First-principles data

C14 ZrAl2; OFR2; net magnetic moment μ 0.00 Bohr magnetons per atom
Cr2 Cu3 Ir1 O6 (space group C2/m, No. 12); r2SCAN+U (remark: the magnetic order is undecided); net magnetic moment μ 0.50 Bohr magnetons per atom
Ba2 Hf1 O4 (space group I4/mmm, No. 139); PBEsol; net magnetic moment μ 0.00 Bohr magnetons per atom
Mg8Hg7RhSe8S8 (space group R3m); r2SCAN+rVV10; net magnetic moment μ 0.00 Bohr magnetons per atom